DFT results

Formula & Symmetry & Functional & Aggregate shear-wave velocity V$_S$ [km s⁻¹] & θ$_D$ from elastic constants [K] \\
\hline
monoclinic C2 Nb1 Ti5 & No. 6 & PET-MAD-S 1.6 (machine-learned potential) & 3.323 & 454.1 \\